crystal & symmetry & case & method & calculated minimum direct band gap [eV] \\
\hline
InAl2N3 & P3m1 & -1.5% uniaxial strain along [0001] & DFT-HSE06 & 2.457 \\